Calculated properties

Q: What does RPBE + defect scattering theory give for niobium trialuminide [I4/mmm] (Strukturbericht D0_22) (remark: not checked against measurements; only the initial slope, as a whole at.% may add far less; may not be converged with the cell's size)?
A: The residual resistivity per at.% excess Nb in the dilute limit, with Nb_Al antisites at the 2b Al site is 136 μΩ-cm.